Calculations on AgNa2Cl3 (Immm) (+2% biaxial strain in the (001) plane, other dimensions held) with PBE0 yield a theoretical band-gap energy of 4.69 eV.

With HISS, we obtain for CGe6Si (P3m1) a theoretical band-gap energy of 0.00 eV.

With HSE06, we obtain for AlSc3N4 (C2/m) a theoretical band-gap energy of 1.35 eV.

With AM05, we obtain for B2 RuZr (Pm-3m) a theoretical band-gap energy of 0.00 eV.

With PBEsol+DMFT, we obtain for pyrite FeS2 (Pa-3) (at 5 GPa) a theoretical band-gap energy of 0.68 eV.

With r²SCAN+D3(BJ), we obtain for Ga3AlP3Sb (Amm2) (on the lattice of Ga3AlP3As) a theoretical band-gap energy of 0.67 eV.

With HISS, we obtain for PdNiMnO6 (P312) a theoretical band-gap energy of 3.02 eV.

With BLYP+D3(BJ), we obtain for PbCd4STe4 (R3m) (on the lattice of Cd4HgSTe4) a theoretical band-gap energy of 0.75 eV.

With rVV10, we obtain for Sb4S3SeTe2 (R3m) (+1.8% shear strain between [11-20] and [1-100]) a theoretical band-gap energy of 0.22 eV.

With DD-PBE0, we obtain for Sn2CaSrS4 (P2/m) a theoretical band-gap energy of 1.86 eV.

Calculations on AlRbAsH (P3m1) with DD-r²SCANH yield a theoretical band-gap energy of 3.40 eV.

Calculations on Zn3CaBa2O3S3 (R3) (-1.5% biaxial strain in the (0001) plane) with DD-r²SCANH yield a theoretical band-gap energy of 4.61 eV.

Calculations on cubic TiBaO3 (Pm-3m) with QSGW yield a theoretical band-gap energy of 3.89 eV. Experiment gives it a band gap of 3.41 eV (thermal gap from high-temperature equilibrium conductivity (above 600 C), conductivity minimum vs PO2).

Calculations on AuK4ICl2 (P2/m) with PBEsol yield a theoretical band-gap energy of 3.09 eV.

With PBE0, we obtain for AsSb3Se3Te3 (Pm) a theoretical band-gap energy of 1.00 eV.

With PBEsol, we obtain for Ag4CaBaS4 (C2/m) a theoretical band-gap energy of 0.65 eV.

With HSE06, we obtain for AlIrTaLi (F-43m) (+4.5% biaxial strain in the (001) plane, other dimensions held) a theoretical band-gap energy of 0.97 eV.

Calculations on BiAlPAs (Cc) with HSE06 yield a theoretical band-gap energy of 0.86 eV.

Calculations on AgNaSe (F-43m) with HSE06 yield a theoretical band-gap energy of 1.09 eV.

Calculations on CSi5 (I-4m2) with r2SCAN yield a theoretical band-gap energy of 0.00 eV.

Calculations on Mo4Nb3Ta (Pmmm) (+0.8% uniaxial strain along [010]) with r2SCAN yield a theoretical band-gap energy of 0.00 eV.

Calculations on AgInSb (P4/nmm) with HSE06 yield a theoretical band-gap energy of 0.00 eV.

With GW (G₀W₀@HSE06), we obtain for ferroelectric NbLiO3 (R3c) (-0.5% biaxial strain in the (11-20) plane) a theoretical band-gap energy of 5.69 eV. As measured, unstrained NbLiO3 (R3c) has an optical gap of 3.68 eV (direct, stoichiometric composition).

With HISS, we obtain for Cr7Ge (Pm-3) (+1% biaxial strain in the (001) plane, other dimensions held) a theoretical band-gap energy of 0.00 eV.

With HISS, we obtain for CuCo2W (I4/mmm) a theoretical band-gap energy of 0.00 eV.

Calculations on AlGaNP (P3m1) (-0.75% uniaxial strain along [11-20]) with r2SCAN yield a theoretical band-gap energy of 0.00 eV.

Calculations on WTa2N3 (Cm) with r²SCAN+SOC yield a theoretical band-gap energy of 0.00 eV.

Calculations on YLaO3 (Imma) with PBEsol yield a theoretical band-gap energy of 3.77 eV.

With HSE06, we obtain for ZnFr4Sb2 (R-3m) a theoretical band-gap energy of 0.93 eV.

Calculations on Pt8Ir3Co (C2/m) with PBEsol yield a theoretical band-gap energy of 0.00 eV.

With HSE06, we obtain for Nb3Cu2Al (P4/mmm) a theoretical band-gap energy of 0.00 eV.

With GW (G₀W₀@r²SCAN), we obtain for IrRbS2 (R3m) a theoretical band-gap energy of 2.16 eV.